compound & symmetry & case & theory & remark & ¹⁷⁷Hf isotropic hyperfine parameter a_iso [MHz] & dipolar ¹⁷⁷Hf hyperfine coupling constant T (A∥ = a_iso + 2T) [MHz] \\
\hline
orthorhombic hafnium oxide & #29 & Sc atom occupying a Hf lattice site (Sc_Hf), charge +1, spin 1, about C1 symmetry, nucleus: Hf with 7 O at 2.02 to 2.25 Å, 2.25 Å from the atom with the most spin & r2SCAN on HSE06 geometries & a lower, rearranged state exists; the electron may be partly the host's own; the isotropic part lacks core polarization & -7.64 & 0.36 \\